First-principles data

migration of O atoms through the bulk iridium lattice by DFT-r2SCAN (remark: this method missed its lab check) -> energy of substitutional O relative to the lowest-energy O configuration there 0.00 eV, interstitial oxygen energy relative to the most stable oxygen state there 0.30 eV
O diffusion along the coincidence interface of Mo(110) with two sheets of graphene, matched at 16:22 surface cells, rotated by 6.2°, graphene strained by -0.1% and -2.6% by r²SCAN+rVV10 (remark: the same calculation in r2SCAN missed its lab check; an idealized interface) -> energy of substitutional O relative to the lowest-energy O configuration there 0.76 eV, interstitial oxygen energy relative to the most stable oxygen state there 0.00 eV